Computed values

Q: What does LAK on r2SCAN geometries give for an O atom (bonded to 2 In, 1 Ga and 1 Zn; 3.94 Å from the defect) at an O vacancy with one H 2.2 Å away (charge -1; as H on metal; the missing O was bonded to 4 In; the metals nearest to the vacant site are In at 1.8 Å, In at 2.0 Å, In at 2.4 Å, In at 2.6 Å and In at 3.7 Å) in a-In–Ga–Zn–O with cation ratio In:Ga:Zn = 3:1:1 (remark: such values missed their lab check; a learned potential made the glass; it may ionize in a larger cell; metals trap two of the electrons, and in HSE06 such forms are almost never as stable as charge +1)?
A: The ¹⁷O QCC (C_Q) is -2.47 MHz.

Q: What does hybrid DFT (HSE06) give for Si_Zr-Ga_Zr in m-O₂Zr (charge 0, spin 1/2, about C1 symmetry) (remark: a lower, rearranged state exists)?
A: The sum of Ga atomic spin populations is 0.00 electrons, the sum of O atomic spin populations is 1.03 electrons, the sum of Si atomic spin populations is -0.01 electrons and the sum of Zr atomic spin populations is -0.02 electrons.

Q: What does hybrid DFT (HSE06) give for interstitial H near the interface of SiO2 on the polar faces of GaN (1.6 Å into the amorphous SiO2 from interface 1, the Ga face, (0001), of GaN against SiO2, bonded to 1 O at charge +1, bonded to 1 Ga at charge -1) (remark: one site in one model; this method missed its lab check)?
A: The E(+1/-1) − E_V, with E_V of GaN is 2.48 eV, the (+1/-1) charge transition level below the CBM of GaN is 0.73 eV, the ε(+1/-1) − E_VBM, a-SiO₂ is 3.52 eV and the E_C − E_t (+1/-1, a-SiO₂) is 3.95 eV.

Q: What does LAK ΔSCF on r2SCAN geometries give for a Ga atom (neighbours O at 1.84, 1.87, 1.89, 1.99 and 2.16 Å; nearest metal Ga at 2.86 Å) in amorphous In-Ga oxide (In:Ga = 2:1) (defect-free, quenched sample 6) (remark: not checked against measurements; a learned potential made the glass)?
A: The Ga 2p XPS binding energy shift vs. the mean over Ga atoms in the defect-free film is 0.06 eV.

Q: What does DFT (r2SCAN) give for an In atom (with a share of the trapped electrons; neighbours O at 2.11, 2.17, 2.20 and 2.31 Å; nearest metal Ga at 2.64 Å; 1.86 Å from the defect) at an O vacancy with one H 2.9 Å away (charge -1; as H on metal; the missing O was bonded to 1 In, 1 Ga and 2 Zn; the metals nearest to the vacant site are Ga at 1.7 Å, In at 1.9 Å, Zn at 2.2 Å, Zn at 2.3 Å and In at 3.6 Å) in a-In–Ga–Zn–O with cation ratio In:Ga:Zn = 3:2:1 (remark: not checked against measurements; a learned potential made the glass; it may ionize in a larger cell; metals trap two of the electrons, and in HSE06 such forms are almost never as stable as charge +1; without the cell's charged background, about 0.2 eV higher per unit of positive charge; with the core hole its sign may differ)?
A: The In 1s XPS binding energy shift (initial-state approximation) referenced to the mean of all In sites in the defect-free film is 0.50 eV and the initial-state indium 1s core-electron binding energy minus that of the same atom without the defect is 0.22 eV.

Q: What does hybrid DFT (HSE06) give for Sb on N's site in wurtzite AlN (P63mc) (charge -1, spin 1/2, about Cs symmetry, nucleus: N with 4 Al at 1.86 to 1.93 Å, 1.93 Å from the atom with the most spin)?
A: The isotropic hyperfine parameter A_iso of ¹⁴N is 26.1 MHz, the dipolar hyperfine coupling T of ¹⁴N (A∥ = A_iso + 2T) is 1.42 MHz, the C_Q(¹⁴N) is -0.72 MHz, the EFG asymmetry parameter η is 0.36, the atomic spin population (Voronoi partitioning) is 0.038 electrons and the s-projected spin magnetization within the atom's PAW sphere is 0.008 electrons.

Q: What does rev-vdW-DF2 give for the reaction CF2C(O)CHC(CF3)O* → CF3C(O)CHC(CF)O* + F* on Al/Cu-terminated θ-CuAl2(101) (remark: this method missed its lab check; the saddle has no imaginary mode on a rigid slab)?
A: The E_a from the adsorbed reactant is 0.25 eV.

Task: estimate the optB86b-vdW on r2SCAN geometries result for Li migration by the vacancy mechanism in Ti2AlN (P63/mmc) (on Al's site, paired with a vacancy of Al) (remark: the same calculation in r2SCAN missed its lab check; diffusion in real samples may be far faster).
Answer: equilibrium-vacancy diffusion activation energy with μ_Al set to bulk Al 3.97 eV

Q: What does harmonic transition-state theory on rev-vdW-DF2 give for the reaction HCHO* → CH2* + O* on Ru(0001) precovered with 1.3 cod per nm² (1.59 nm² cell, cod: 1,5-cyclooctadiene) (remark: this method missed its lab check on clean surfaces' barriers; any barrier to entering the layer is left out)?
A: The log10 of the unblocked reaction probability per gas-surface encounter at 300 °C (no blocking by the layer) is 0.0.

Task: estimate the r2SCAN ΔSCF on r2SCAN+rVV10 geometries result for a Sn atom (bonded to 4 N, and to O of the surface) of intact adsorbed Sn(NMe2)4 on bare MgO(100) (coverage 0.71 per nm²) (remark: its lab check passed, but had no case like this; its calibration, in a metal, may not carry over).
Answer: Sn 3d5/2 BE (vs. E_vac of the adsorbate-free surface, one-point calibration to experiment) 490.97 eV

Task: estimate the HSE06 + one-dimensional multiphonon theory result for the Zn_Al defect in alpha-Al₂O₃ (net spin 2 μB at charge +1 and 1 μB at charge 0) (remark: the carrier changes its orbital on the way; such values missed their lab check badly, and real capture can be far faster).
Answer: σ_p(T = 300 K) for direct multiphonon capture of a hole at a defect of charge 0 1.2e-15 cm², σ_p(T = 150 K) for direct multiphonon capture of a hole at a defect of charge 0 1.8e-15 cm², σ_p(T = 450 K) for direct multiphonon capture of a hole at a defect of charge 0 9.4e-16 cm², nonradiative hole capture coefficient at 300 K, direct multiphonon emission, for a centre initially in charge state 0 9.8e-09 cm³/s and E_a of the hole-capture cross-section σ_p(T) around 300 K (initial charge state q = 0) -0.02 eV

Task: estimate the G0W0@ωB97X-D3(BJ)//ωB97X-D3(BJ) result for gaseous YCl2(OtBu) (name: (tert-butoxo)dichloroyttrium) (remark: not checked against measurements).
Answer: ionization energy of occupied level 7, counted from the highest, degenerate levels grouped 13.5 eV, ionization energy of occupied level 8, counted from the highest, degenerate levels grouped 13.5 eV, ionization energy of occupied level 9, counted from the highest, degenerate levels grouped 14.3 eV, ionization energy of occupied level 10, counted from the highest, degenerate levels grouped 15.7 eV, ionization energy of occupied level 11, counted from the highest, degenerate levels grouped 16.1 eV and ionization energy of occupied level 12, counted from the highest, degenerate levels grouped 18.5 eV

Q: What does DD-PBE0 on HSE06 geometries give for Ga on Sn's site next to Zn on Sn's site in rutile SnO2 (P42/mnm) (charge -2, spin 1/2, about Cs symmetry, nucleus: Zn with 6 O at 2.04 to 2.29 Å, part of the defect, 2.29 Å from the atom with the most spin)?
A: The quadrupole coupling constant of ⁶⁷Zn is 10.5 MHz and the atomic spin population (Voronoi partitioning) is -0.003 electrons.

Q: What does CCSD(T) with measured sublimation enthalpies and rev-vdW-DF2's formation energy of the solid give for the reaction 3 Al(C2H5)3(g) + Ni(CH2CHCH2)2(g) → NiAl(s) + 2 Al(CH2CHCH2)(C2H5)2(g) + 5 C2H4(g) + 5/2 H2(g)?
A: The enthalpy of reaction at 298 K is 1.95 eV.

Task: estimate the harmonic transition-state theory on r2SCAN+rVV10//rev-vdW-DF2 result for EtCp–SiH₃ bond breaking, cyclo[C(CH₂CH₃)(SiH₃)CHCHCHCH]* → (EtCp)* + SiH₃*, on Ni/Si-terminated NiSi (010) (lattice parameters b < a < c) (remark: the same calculation in rev-vdW-DF2 missed its lab check on barriers; a pose with a barely broken bond is lower).
Answer: log10(k_rev/s⁻¹) at 300 °C, per site at unit coverages -1.5

Task: estimate the ωB97X-D3(BJ) result for the encounter complex for gas-phase conversion of GeH₃Cl and AlH₃ into GeH₄ and AlH₂Cl by ligand exchange (singlet).
Answer: relative entropy at 298 K and 1 bar (vs. separated reactants) -117.7 J/(mol K) and Hirshfeld charge of the first reactant fragment 0.26 e